DFT results

formula  symmetry  system  functional  result
CsMgZn3As3  No. 25  at the lattice parameters of CsCdZn3As3  HSE06+BSE  median optical transition energy E_med 3.719 eV
aluminium tetraoxycarbide  No. 36  -0.5% axial strain in the [100] direction  r2SCAN  median optical transition energy E_med 9.792 eV; E(ε) − E(0) 0.238 meV/atom; applied uniaxial stress (σ > 0 for tension) -1.159 GPa
Mg2FeH6  Fm-3m  -  optPBE-vdW  median optical transition energy E_med 6.849 eV
mercury(II) telluride  No. 154  -2.4% axial strain in the [0001] direction  PBEsol  median optical transition energy E_med 2.195 eV; E(ε) − E(0) 1.914 meV/atom; applied uniaxial stress (σ > 0 for tension) -0.831 GPa
AgGaSeSO8  C2/m  C2/m order with 100% unlike pairs  B1WC  median optical transition energy E_med 11.92 eV
RbBaP  No. 216  -  HSE06+BSE  median optical transition energy E_med 3.510 eV
K2NiF4-type dibarium stannate  -  +2% axial strain in the [110] direction  TASK  median optical transition energy E_med 10.53 eV
CS2  Cmce  -2.4% biaxial strain in the (001) plane  rVV10  median optical transition energy E_med 3.859 eV